First-principles data

* Pt₅SnP [P4/mmm]: PBEsol with spin–orbit coupling v_F,rms 0.50 ×10⁶ m/s, electron–phonon coupling-weighted log-average phonon energy ħω_log 8.7 meV, Allen–Dynes root-mean-square phonon frequency ω_2 14 meV, EPC constant λ × second moment of the phonon energy ⟨ω²⟩ 88 meV², median phonon energy weighted by α²F(ω)/ω 8.7 meV, high-energy cut-off of the phonon spectrum 45 meV
* HfCuSi2 [P4/nmm]: DFT (r2SCAN) v_F,rms 0.60 ×10⁶ m/s, electron–phonon coupling-weighted log-average phonon energy ħω_log 23 meV, Allen–Dynes root-mean-square phonon frequency ω_2 28 meV, EPC constant λ × second moment of the phonon energy ⟨ω²⟩ 300 meV², median phonon energy weighted by α²F(ω)/ω 23 meV, high-energy cut-off of the phonon spectrum 47 meV
* Tb₄CoCd [F4̄3m]: DFT (r2SCAN) v_F,rms 0.23 ×10⁶ m/s, electron–phonon coupling-weighted log-average phonon energy ħω_log 8.8 meV, Allen–Dynes root-mean-square phonon frequency ω_2 10 meV, EPC constant λ × second moment of the phonon energy ⟨ω²⟩ 55 meV², median phonon energy weighted by α²F(ω)/ω 8.7 meV, high-energy cut-off of the phonon spectrum 22 meV
* tungsten digermanide [I4/mmm]: PBEsol with spin–orbit coupling v_F,rms 0.42 ×10⁶ m/s, electron–phonon coupling-weighted log-average phonon energy ħω_log 17 meV, Allen–Dynes root-mean-square phonon frequency ω_2 19 meV, EPC constant λ × second moment of the phonon energy ⟨ω²⟩ 140 meV², median phonon energy weighted by α²F(ω)/ω 16 meV, high-energy cut-off of the phonon spectrum 34 meV